Within SevenNet-0 (machine-learned potential), Si substituting for C in antiperovskite Co3SnC in Pm-3m (1 in 7) is found to have a substitution energy of -0.2 eV.
Within PBEsol, In_Al (next to 6 Al and 6 V) in V₂Al₃ in P4/m (1/18 substitution) is found to have a substitution energy of 1.0 eV.
Within HSE06, Y_Nb in cation-ordered rocksalt Li₃NbO₄ (1/4 substitution) is found to have a substitution energy of 5.4 eV.
Within r2SCAN, Ni_Pd in Zr₂PdAu₃ in P4mm (1/4 substitution) is found to have a substitution energy of 0.9 eV.
Within OFR2, Hf substituting for Zr (11-fold site) in Zr6AuBi2 in P31m (1 in 18) (remark: doubtful: it includes the strain energy of another functional's geometry) is found to have a substitution energy of 0.4 eV.
Within HSE06, C substituting for N in InGa3N2As2 in Cmm2 (1 in 8) is found to have a substitution energy of 1.5 eV.
Within r2SCAN, Cd_Li in LiIO₃ in P3 (1/6 substitution) is found to have a substitution energy of 4.1 eV.
In_Si in CaIrAl₄Si₂ in P4/mmm (1/8 substitution) was studied in PBEsol, where its substitution energy equals 0.7 eV.
Within PET-OMat-S (machine-learned potential), Lu_Cr in Cr in Im3̄m (1/32 substitution) is found to have a substitution energy of 2.8 eV.
Within PET-OMat-S (machine-learned potential), Mg_Sn in Ca₃CoIn₃Sn₂ in P6̄2m (1/6 substitution) is found to have a substitution energy of 0.8 eV.
Br_Te (site 2 of 2) in Sn₆S₂SeTe₃ in C2/m (1/9 substitution) was studied in mBEEF (remark: doubtful: it includes the strain energy of another functional's geometry), where its substitution energy equals -0.2 eV.
In_Sn in Pd₅Sn₂ in C2/c (1/8 substitution) was studied in r2SCAN+SOC (remark: doubtful: it includes the strain energy of another functional's geometry), where its substitution energy equals 0.0 eV.